Calculated properties

compound; system; functional; remark; surface coverage θ from the molecules' van der Waals radii; diameter of the widest gap between adsorbed molecules [Å]; mean vertical distance from the surface to the molecules' topmost atoms [Å]
clean copper (111) surface; inhibitor layer of pyridine (bound by pyridine → C5H4N* + ½ H2), 1.48 nm² supercell, coverage of 0.7 molecules/nm²; r²SCAN+rVV10; -; 0.14; 9.8; 5.2
bare TiN(100); inhibitor layer of butanal (bound by butanal → C4H7O* + ½ H2), 1.78 nm² cell, 0.6 molecules per nm²; r²SCAN+rVV10; -; 0.15; 11.8; 5.2
amorphous Al2O3 surface with an OH density of 7.2 nm⁻²; inhibitor layer of butylphosphonic acid (bound by BuPO3H2 + OH* → PC4H10O3* + H2O), 1.11 nm² supercell, coverage of 0.9 molecules/nm²; r²SCAN+rVV10; "one patch of a glass that a learned potential made; the slab has a lower form"; 0.36; 6.1; 3.7
clean platinum (111) surface; inhibitor layer of butanethiol (bound by BuSH → C4H9S* + ½ H2), 1.67 nm² supercell, coverage of 0.6 molecules/nm²; r²SCAN+rVV10; -; 0.20; 9.8; 4.6
methyl-functionalized amorphous SiO2 (model of SiOCH) with 2.8 Si-CH3/nm² and 1.4 OH/nm²; full inhibitor layer of methoxytrimethylsilane (bound by SiMe3(OMe) + H* → SiC3H9* + CH4O), 1.45 nm² supercell, coverage of 0.7 molecules/nm²; r²SCAN+rVV10; "another form might fill its gaps; one patch of a glass that a learned potential made; the slab may have a lower form; this layer may not form"; 0.22; 9.9; 3.5
bare W(110); inhibitor layer of bis(dimethylamino)dimethylsilane (bound by SiMe2(NMe2)2 → SiC4H12N* + C2H6N*), 1.48 nm² cell, 0.7 molecules per nm²; r²SCAN+rVV10; -; 0.43; 6.1; 4.6
amorphous HfO2 surface with an OH density of 6.7 nm⁻²; inhibitor layer of 1,2-ethanedithiol (bound by ethanedithiol + OH* → C2H5S2* + H2O), 1.19 nm² supercell, coverage of 0.8 molecules/nm²; r²SCAN+rVV10; one patch of a glass that a learned potential made; 0.23; 9.2; 3.3